Computed values

gaseous Mg(NH2)(NHtBu), name: amido(tert-butylamido)magnesium by r2SCAN-D4//ωB97X-D3(BJ) (remark: not checked against measurements) -> vertical ionization potential 7.31 eV, adiabatic IP 7.14 eV, electron affinity (adiabatic) 0.39 eV, VDE (anion) 0.96 eV
gaseous BH(tBu)2, name: bis(tert-butyl)borane by CCSD(T)//ωB97X-D3(BJ) -> vertical ionization potential 9.67 eV, adiabatic IP 8.93 eV
gaseous Fe(C2Me2)(CO)4, name: (2-butyne)tetracarbonyliron by B2GP-PLYP-D3(BJ)//ωB97X-D3(BJ) (remark: not checked against measurements; the double hybrid and the other functionals disagree) -> vertical ionization potential 9.01 eV, adiabatic IP 8.44 eV
gaseous Rh(iPr-amd)(C2H4), name: (N,N'-diisopropylacetamidinato)(ethylene)rhodium by B2GP-PLYP-D3(BJ)//ωB97X-D3(BJ) (remark: not checked against measurements; an electronic state is unsure) -> vertical ionization potential 6.78 eV
gaseous LaCl3(thf), name: trichloro(tetrahydrofuran)lanthanum by r2SCAN-D4//ωB97X-D3(BJ) (remark: not checked against measurements; an electronic state is unsure) -> vertical ionization potential 9.61 eV
gaseous GaF3(NCMe), name: (acetonitrile)trifluorogallium by CCSD(T)//ωB97X-D3(BJ) (remark: not checked against measurements) -> vertical ionization potential 13.48 eV, adiabatic IP 12.16 eV, electron affinity (adiabatic) 1.08 eV, VDE (anion) 2.73 eV
gaseous YCp2(SH), name: bis(cyclopentadienyl)(sulfanyl)yttrium by B2GP-PLYP-D3(BJ)//ωB97X-D3(BJ) (remark: not checked against measurements) -> vertical ionization potential 8.51 eV, adiabatic IP 7.88 eV, EA_v 0.26 eV, electron affinity (adiabatic) 0.41 eV, VDE (anion) 0.47 eV
gaseous Fe(chd)(CO)3, name: tricarbonyl(1,3-cyclohexadiene)iron by r2SCAN-D4//ωB97X-D3(BJ) (remark: not checked against measurements; the double hybrid and the other functionals disagree) -> vertical ionization potential 8.04 eV, adiabatic IP 7.55 eV, adiabatic electron affinity (rearranged anion) 0.97 eV, vertical detachment energy of the rearranged anion 2.65 eV
gaseous MgCp(iPr), name: (cyclopentadienyl)(isopropyl)magnesium by CCSD(T)//ωB97X-D3(BJ) (remark: not checked against measurements) -> vertical ionization potential 8.08 eV, adiabatic IP 7.33 eV
gaseous Sc(NH2)(OEt)2, name: amidodiethoxoscandium by CCSD(T)//ωB97X-D3(BJ) (remark: not checked against measurements) -> vertical ionization potential 8.90 eV, adiabatic IP 8.23 eV, electron affinity (adiabatic) 0.26 eV, VDE (anion) 0.46 eV
gaseous Fe(C6H6)(C4H6), name: (benzene)(butadiene)iron by ωB97M-V//ωB97X-D3(BJ) (remark: not checked against measurements; the double hybrid and the other functionals disagree) -> vertical ionization potential 6.21 eV, adiabatic IP 5.67 eV
gaseous NiBr2, name: nickel dibromide by r2SCAN-D4//ωB97X-D3(BJ) (remark: not checked against measurements; this method's vertical and adiabatic electronic energies are in an impossible order, so at least one is poor) -> vertical ionization potential 10.13 eV